Calculated properties

revPBE predicts that euclase (AlBeHO5Si) has a high-frequency dielectric constant of 2.86.
r2SCANh gives alpha-cesium chloride [No. 221] a high-frequency dielectric constant of 2.67. As measured, it has an electronic permittivity of 2.6 (square of refractive index).
r2SCAN gives zabuyelite (lithium carbonate) [No. 15] a high-frequency dielectric constant of 2.34.
r2SCAN predicts that indium(I) bromide (InBr) [No. 63] (r2SCAN+rVV10 optimized structure) has a high-frequency dielectric constant of 7.46. In the lab, it shows an electronic permittivity of 6.5.
r2SCAN0 predicts that praseodymium scandate (PrScO3) [No. 62] has a high-frequency dielectric constant of 4.08.
PBE0 gives zirconium triselenide (ZrSe3) [No. 11] a high-frequency dielectric constant of 7.31.